Compound & Case & Theory & Remark & Result \\
\hline
Sc/H co-substituted polar orthorhombic HfO2, Sc at 3.12% of the cation sublattice and H at 1.56% of the anion sublattice & zero external stress, random alloy modelled by one Hf31ScO63H SQS & r2SCAN+rVV10 & - & mean Born effective charge of Sc 3.88 e; mean Born effective charge of Hf 5.19 e; mean Born effective charge of O -2.60 e; mean Born effective charge of H -0.97 e \\
an O vacancy near the interface of HfO2 on Si(001) & 2.7 Å into the amorphous HfO2 from interface 1, the upper (001) face of Si against HfO2, at a site bonded to 3 Hf, Fermi level at the VBM of Si, against O2 molecules & HISS & one site in one model; not checked against measurements & formation energy (charge +1) 5.17 eV; formation energy (charge 0) 6.72 eV \\
clean Mo(110) & reaction Ru(PhEt)(Et-chd) → C16H21Ru* + H* (by C-H scission; Ru(PhEt)(Et-chd) = (1-ethyl-1,4-cyclohexadiene)(ethylbenzene)ruthenium), surface cell area 1.12 nm² & r2SCAN+rVV10 & crowded by its periodic images & Bader charge of the reacting C atom at the transition state -0.42 e; Bader charge of the reacting H atom at the transition state -0.16 e \\
the reaction Me-amd* + HCOOH* → HMe-amd* + HCOO* on Rh(111) & HMe-amd: N,N'-dimethylacetamidine, Me-amd: N,N'-dimethylacetamidinate & RPBE//rev-vdW-DF2 & not checked against measurements & reaction energy (each species adsorbed separately) -0.06 eV \\